Computed values

tetragonal MgF2 was studied in r2SCAN+D3(BJ), where its minimum optical phonon frequency ω_min at the Γ point (imaginary modes negative) equals 79.05 cm^-1, its mean electronic dielectric constant ε_∞ equals 1.954, its polarization-averaged long-wavelength refractive index equals 1.398 and its optical birefringence (extraordinary minus ordinary) equals 0.014. In the lab, it shows an electronic permittivity of 1.9 (rutile), a refractive index of 1.38 (approximate) and a size of the birefringence of 0.012 (single crystal, at 589.3 nm).
Within GGA-PBEsol, MgTe3 (space group P-421m) (-2% (001) biaxial strain) is found to have a minimum optical phonon frequency ω_min at the Γ point (imaginary modes negative) of 31.83 cm^-1.
Within PET-OMat-S (machine-learned potential), PtNiGeSi (space group Pm) is found to have a minimum optical phonon frequency ω_min at the Γ point (imaginary modes negative) of 62.63 cm^-1.
Within DFT-LDA, Mg3As2 (space group Pn-3m) (+1.6% biaxial strain in the (001) plane) is found to have a minimum optical phonon frequency ω_min at the Γ point (imaginary modes negative) of -57.81 cm^-1.
TiAu2 (space group I4/mmm) was studied in GGA-PBEsol, where its minimum optical phonon frequency ω_min at the Γ point (imaginary modes negative) equals 120.2 cm^-1.
Within Tersoff (force field), SiC (space group Amm2) (+3% biaxial strain parallel to (001), zero out-of-plane strain) is found to have a minimum optical phonon frequency ω_min at the Γ point (imaginary modes negative) of 274.0 cm^-1.
CsNdTi2O6 (space group P4/mmm) was studied in SevenNet-0 (machine-learned potential), where its minimum optical phonon frequency ω_min at the Γ point (imaginary modes negative) equals -250.2 cm^-1.
ScGaO3 (space group Cm) was studied in GGA-PBEsol, where its minimum optical phonon frequency ω_min at the Γ point (imaginary modes negative) equals 63.08 cm^-1, its mean electronic dielectric constant ε_∞ equals 4.566 and its polarization-averaged long-wavelength refractive index equals 2.137.
GeHf5N8 (space group Pm) was studied in PET-OMAD-S+D3(BJ) (machine-learned potential), where its minimum optical phonon frequency ω_min at the Γ point (imaginary modes negative) equals 70.29 cm^-1.
Within PET-OMat-S (machine-learned potential), HfV3C4 (space group C2/m) is found to have a minimum optical phonon frequency ω_min at the Γ point (imaginary modes negative) of 133.2 cm^-1.
Within PET-OMat-S (machine-learned potential), Ce4MnFe3Si4 (space group P-4m2) is found to have a minimum optical phonon frequency ω_min at the Γ point (imaginary modes negative) of 21.64 cm^-1.
Ag2SnCl6 (space group Fm-3m) was studied in GGA-PBEsol, where its minimum optical phonon frequency ω_min at the Γ point (imaginary modes negative) equals -133.9 cm^-1.
Within SevenNet-0 (machine-learned potential), NiAl2 (space group P-3m1) (+1.5% (0001) biaxial strain) is found to have a minimum optical phonon frequency ω_min at the Γ point (imaginary modes negative) of 174.5 cm^-1.
Within GGA-PBE, fluorite ZrO2 is found to have a minimum optical phonon frequency ω_min at the Γ point (imaginary modes negative) of 219.9 cm^-1, a mean electronic dielectric constant ε_∞ of 5.806, a polarization-averaged long-wavelength refractive index of 2.410 and an optical birefringence (extraordinary minus ordinary) of 0.000. In the lab, it shows an electronic permittivity of 4.8 (cubic) and a refractive index of 2.149 (cubic, single crystal, at 683 nm, cubic phase retained at room temperature). In the lab, ZrO2 (baddeleyite, P21/c) shows a size of the birefringence of 0.07 (greatest minus least index).
Within PET-OMAD-S (machine-learned potential), Sn6SSe3Te2 (space group Pm) is found to have a minimum optical phonon frequency ω_min at the Γ point (imaginary modes negative) of 16.45 cm^-1.
CuPt-ordered GaAlAs2 (space group R3m) was studied in GFN1-xTB (tight binding), where its minimum optical phonon frequency ω_min at the Γ point (imaginary modes negative) equals 44.01 cm^-1.
Within PBE+D3(BJ), In2SSe2 (space group P3m1) is found to have a minimum optical phonon frequency ω_min at the Γ point (imaginary modes negative) of -69.35 cm^-1.
Within PET-OMat-S (machine-learned potential), CdZnSeTe (space group R3m) (-3.6% (10-10) biaxial strain) is found to have a minimum optical phonon frequency ω_min at the Γ point (imaginary modes negative) of 32.27 cm^-1.
CaMgTi2O6 (space group Imm2) was studied in SevenNet-0 (machine-learned potential), where its minimum optical phonon frequency ω_min at the Γ point (imaginary modes negative) equals -159.5 cm^-1.
Within GGA-PBEsol, beta-Ge3N4 (space group P63/m) (+3% biaxial strain in the (0001) plane, other dimensions held) is found to have a minimum optical phonon frequency ω_min at the Γ point (imaginary modes negative) of 105.9 cm^-1 and a mean electronic dielectric constant ε_∞ of 5.531.
TiYAl2O6 (space group P4/mmm) was studied in MACE-MPA-0 (machine-learned potential), where its minimum optical phonon frequency ω_min at the Γ point (imaginary modes negative) equals -283.8 cm^-1.
Within PET-MAD-S 1.6 (machine-learned potential), In3GaSb4 (space group R3m) is found to have a minimum optical phonon frequency ω_min at the Γ point (imaginary modes negative) of 19.75 cm^-1.
Within PET-MAD-S 1.6 (machine-learned potential), PbGe7 (space group Pmm2) is found to have a minimum optical phonon frequency ω_min at the Γ point (imaginary modes negative) of 44.14 cm^-1.
Within PET-OMAD-S (machine-learned potential), hcp Rh is found to have a minimum optical phonon frequency ω_min at the Γ point (imaginary modes negative) of 158.5 cm^-1.
Within PET-OMat-S (machine-learned potential), Sr2ZnOsO6 (space group P4/mmm) is found to have a minimum optical phonon frequency ω_min at the Γ point (imaginary modes negative) of -136.0 cm^-1.
Mo4MnFeB4 (space group P4/m) was studied in SevenNet-0 (machine-learned potential), where its minimum optical phonon frequency ω_min at the Γ point (imaginary modes negative) equals 110.4 cm^-1.
Na2CO3 (space group C2/m) was studied in GGA-PBEsol, where its minimum optical phonon frequency ω_min at the Γ point (imaginary modes negative) equals -72.30 cm^-1, its mean electronic dielectric constant ε_∞ equals 2.376 and its polarization-averaged long-wavelength refractive index equals 1.542. Measurements on it find a refractive index of 1.535 (powder).
Within r²SCAN, ThHg2 (space group P63/mmc) (-3.6% (10-10) biaxial strain) is found to have a minimum optical phonon frequency ω_min at the Γ point (imaginary modes negative) of 58.87 cm^-1.
Within GGA-PBEsol, dolomite (CaMgC2O6) is found to have a minimum optical phonon frequency ω_min at the Γ point (imaginary modes negative) of 150.8 cm^-1, a mean electronic dielectric constant ε_∞ of 2.808, a polarization-averaged long-wavelength refractive index of 1.676 and an optical birefringence (extraordinary minus ordinary) of -0.190. In experiments on it, the refractive index is 1.61 (dolomite, powder, mean index) and the size of the birefringence is 0.179 (dolomite, at 589 nm, uniaxial negative).
Within PET-OMat-S+D3(BJ) (machine-learned potential), In3GaSe2S2 (space group P3m1) is found to have a minimum optical phonon frequency ω_min at the Γ point (imaginary modes negative) of 18.38 cm^-1.
LiNbO3 (space group Pm-3m) was studied in revPBE, where its minimum optical phonon frequency ω_min at the Γ point (imaginary modes negative) equals -253.2 cm^-1.
Within GGA-PBEsol, a sheet of SbScSe2Te is found to have a minimum optical phonon frequency ω_min at the Γ point (imaginary modes negative) of 51.61 cm^-1.